First-principles data

Task: estimate the DFT-PBEsol result for Cu2CdSnSeSTe2 in Cm.
Answer: V/N 25.7 Å³/atom

Q: What does r2SCAN+D3(BJ) give for PSi in R$\bar{3}$m (-1% biaxial strain in the (0001) plane)?
A: The elastic strain energy is 2.838 meV per atom and the direction-averaged in-plane stress σ$_{ip}$ (positive for tension) is -2.251 GPa.

Q: What does PET-MAD-S 1.6 (machine-learned potential) give for BaIn$_2$Sr in P4/mmm?
A: The G$_{Hill}$ is 17.61 GPa, the aggregate Young's modulus Y (VRH) is 43.49 GPa, the elastic tensor component C$_{11}$ is 38.66 GPa, the elastic tensor component C$_{12}$ is 22.36 GPa, the elastic tensor component C$_{13}$ is 19.79 GPa and the elastic tensor component C$_{33}$ is 44.80 GPa.

Task: estimate the DFT-PBEsol result for Na$_2$PRb in Fm$\bar{3}$m.
Answer: electron effective mass m* 0.11 m₀